Calculated properties

According to optB88-vdW, GeSn2S3Se3 [Cm, #8] (cell parameters taken from ZrSn2S3Se3) (remark: doubtful) has an electron effective mass m* of 0.12 m₀.

According to PBEsol, InScAl2O6 [Imm2, #44] has an electron effective mass m* of 0.45 m₀.

According to PBE, hexagonal ZnSe (+3% (0001) biaxial strain) has an electron effective mass m* of 0.08 m₀. In experiments on unstrained ZnSe (zincblende, F-43m), the electron mass is 0.14 m_e (300 K).

According to LDA, baddeleyite (ZrO2) (+0.75% (001) biaxial strain) has an electron effective mass m* of 1.39 m₀.

According to PBE, NaCuTa2O6 [R3, #146] (at p = 2 GPa) has an electron effective mass m* of 0.61 m₀.

According to PBE+D4, cubic LaAlO3 [Pm-3m, #221] (+3% strain along [110], no Poisson relaxation) has an electron effective mass m* of 0.57 m₀.

According to PBE, Li3PS2Se2 [Fmm2, #42] (-1.5% axial strain in the [001] direction) has an electron effective mass m* of 0.63 m₀.

According to RPBE, cotunnite-type SrH2 [Pnma, #62] (-1.2% (001) biaxial strain) has an electron effective mass m* of 0.62 m₀.

At the PBE level, a freestanding sheet of Bi2BrICl4 shows an electron effective mass m* of 0.67 m₀.

At the GLLB-SC level, a freestanding sheet of CuAlI4 shows an electron effective mass m* of 0.55 m₀.

According to PBEsol+SOC, a freestanding sheet of ScSbTe3 has an electron effective mass m* of 0.79 m₀.

At the revPBE level, PbPdF4 [I4/mcm, #140] shows an electron effective mass m* of 1.23 m₀.